amorphous Ga-Zn oxide (Ga:Zn = 2:1), O atom (bonded to 2 Ga and 2 Zn; 3.58 Å from the defect) at an O vacancy holding one H (charge +1; as H on metal; the missing O was bonded to 3 Ga; nearest metals Ga at 1.8 Å, Ga at 1.9 Å, Ga at 2.9 Å, Ga at 3.5 Å and Zn at 3.5 Å); LAK on r2SCAN geometries (remark: such values missed their lab check; a learned potential made the glass); C_Q (e²qQ/h) of ¹⁷O: -4.17 MHz
amorphous In-Ga-Zn-O (In:Ga:Zn = 2:1:2), O atom (bonded to 2 In and 1 Zn; 3.95 Å from the defect) at interstitial H (charge -1; as a hydroxyl; nearest metals In at 2.6 Å, In at 2.7 Å, Ga at 2.7 Å, In at 2.8 Å and In at 3.0 Å); LAK on r2SCAN geometries (remark: such values missed their lab check; a learned potential made the glass; it may ionize in a larger cell; metals trap two of the electrons, and in HSE06 such forms are almost never as stable as charge +1; includes a lasting rearrangement of the glass); C_Q (e²qQ/h) of ¹⁷O: 4.41 MHz
amorphous Ga-Zn oxide (Ga:Zn = 1:1), O atom (bonded to 2 Ga and 1 Zn; 3.49 Å from the defect) at an O vacancy holding one H (charge +1; as H on metal; the missing O was bonded to 1 Ga and 2 Zn; nearest metals Zn at 1.7 Å, Zn at 2.0 Å, Ga at 2.9 Å, Ga at 3.0 Å and Ga at 3.4 Å); LAK on r2SCAN geometries (remark: such values missed their lab check; a learned potential made the glass); C_Q (e²qQ/h) of ¹⁷O: 4.36 MHz
amorphous In-Ga-Zn-O (In:Ga:Zn = 1:4:1), O atom (bonded to 3 Ga at 1.83 to 1.94 Å), defect-free quenched configuration #6; HSE06 on r2SCAN geometries (remark: such values missed their lab check; a learned potential made the glass); C_Q (e²qQ/h) of ¹⁷O: 5.89 MHz
amorphous In-Ga-Zn-O (In:Ga:Zn = 2:3:1), O atom (bonded to 1 In and 2 Ga; 2.73 Å from the defect) (the higher in coupling of 2 such) at an O vacancy holding two H (charge +2; as one H on metal and a hydroxyl; the missing O was bonded to 1 In, 2 Ga and 1 Zn; nearest metals Ga at 1.8 Å, Ga at 2.3 Å, In at 2.4 Å, Zn at 2.8 Å and Ga at 3.4 Å); DFT (r2SCAN) (remark: such values missed their lab check; a learned potential made the glass); C_Q (e²qQ/h) of ¹⁷O: 4.21 MHz; η (EFG): 0.50
indium gallium oxide (amorphous, 1 In per 2 Ga), O atom (bonded to 1 In and 2 Ga; 3.79 Å from the defect) at an O vacancy with one H 3.4 Å away (charge +1; as H on metal; the missing O was bonded to 1 In and 3 Ga; the metals nearest to the vacant site are Ga at 1.8 Å, Ga at 2.0 Å, Ga at 2.2 Å, In at 2.7 Å and Ga at 3.3 Å); LAK on r2SCAN geometries (remark: such values missed their lab check; a learned potential made the glass; the sign means little, as η is near 1); C_Q (e²qQ/h) of ¹⁷O: -4.75 MHz
amorphous In-Ga-Zn-O (In:Ga:Zn = 4:2:3), O atom (bonded to 3 In and 1 Zn; 3.48 Å from the defect) at an O vacancy (charge 0; the missing O was bonded to 2 In and 2 Zn; nearest metals Zn at 1.8 Å, In at 1.9 Å, Zn at 2.1 Å, In at 2.4 Å and Ga at 3.4 Å); LAK on r2SCAN geometries (remark: such values missed their lab check; a learned potential made the glass; the sign means little, as η is near 1); C_Q (e²qQ/h) of ¹⁷O: 2.38 MHz
indium gallium oxide (amorphous, 2 In per 1 Ga), O atom (bonded to 3 In at 2.03 to 2.12 Å), defect-free quenched configuration #4; DFT (r2SCAN) (remark: such values missed their lab check; a learned potential made the glass); C_Q (e²qQ/h) of ¹⁷O: 5.46 MHz; η (EFG): 0.46
indium gallium oxide (amorphous, 1 In per 5 Ga), O atom (bonded to 4 Ga at 1.83 to 2.23 Å), defect-free quenched configuration #5; HSE06 on r2SCAN geometries (remark: such values missed their lab check; a learned potential made the glass); C_Q (e²qQ/h) of ¹⁷O: -4.77 MHz
amorphous In-Ga-Zn-O (In:Ga:Zn = 3:2:1), O atom (bonded to 2 In and 1 Ga; 3.12 Å from the defect) at an O vacancy holding one H (charge +1; as H on metal; the missing O was bonded to 2 In, 1 Ga and 1 Zn; nearest metals Ga at 1.9 Å, Zn at 2.1 Å, In at 2.3 Å, In at 2.7 Å and In at 3.2 Å); LAK on r2SCAN geometries (remark: such values missed their lab check; a learned potential made the glass); C_Q (e²qQ/h) of ¹⁷O: 4.21 MHz
gallium zinc oxide (amorphous, 1 Ga per 2 Zn), O atom (bonded to 1 Ga and 2 Zn; to 1 Ga and 3 Zn without the defect; 2.75 Å from the defect) at interstitial H (charge -1; as H on metal; nearest metals Zn at 1.6 Å, Zn at 1.8 Å, Ga at 3.2 Å, Ga at 3.4 Å and Zn at 3.5 Å); DFT (r2SCAN) (remark: such values missed their lab check; a learned potential made the glass; usually not the lowest form at this charge; includes a lasting rearrangement of the glass); C_Q (e²qQ/h) of ¹⁷O: 5.11 MHz; η (EFG): 0.07
amorphous Ga-Zn oxide (Ga:Zn = 5:1), O atom (bonded to 3 Ga; 3.09 Å from the defect) at an O vacancy with one H 2.4 Å away (charge -1; as H on metal; the missing O was bonded to 3 Ga; the metals nearest to the vacant site are Ga at 1.5 Å, Ga at 1.7 Å, Ga at 2.1 Å, Ga at 3.1 Å and Zn at 3.4 Å); DFT (r2SCAN) (remark: such values missed their lab check; a learned potential made the glass; metals trap two of the electrons); C_Q (e²qQ/h) of ¹⁷O: 3.62 MHz; η (EFG): 0.51
amorphous InGaZnO₄ generated with a cooling rate of 270 K/ps, O atom (of a hydroxyl; neighbours In at 2.10 Å (which has 5 O), Zn at 2.14 Å (4 O), Zn at 2.23 Å (4 O); H at 0.975 Å; 0.97 Å from the defect) at interstitial H (charge +1; as a hydroxyl; nearest metals Zn at 2.3 Å, Zn at 2.6 Å, In at 2.7 Å, Ga at 2.7 Å and Zn at 2.7 Å); DFT (r2SCAN) (remark: such values missed their lab check; a learned potential made the glass); C_Q (e²qQ/h) of ¹⁷O: -5.93 MHz; η (EFG): 0.44
amorphous Ga-Zn oxide (Ga:Zn = 1:5), O atom (bonded to 4 Zn at 1.94 to 2.30 Å), defect-free, quenched sample 3; DFT (r2SCAN) (remark: such values missed their lab check; a learned potential made the glass); C_Q (e²qQ/h) of ¹⁷O: 1.95 MHz; η (EFG): 0.88
amorphous In₂O₃, O atom (bonded to 4 In at 2.11 to 2.41 Å), defect-free quenched configuration #6; DFT (r2SCAN) (remark: such values missed their lab check; a learned potential made the glass); C_Q (e²qQ/h) of ¹⁷O: 3.79 MHz; η (EFG): 0.33
amorphous In-Ga-Zn-O (In:Ga:Zn = 1:3:6), O atom (bonded to 2 Ga and 1 Zn at 1.83 to 1.88 Å), defect-free quenched configuration #5; DFT (r2SCAN) (remark: such values missed their lab check; a learned potential made the glass); C_Q (e²qQ/h) of ¹⁷O: 5.38 MHz; η (EFG): 0.67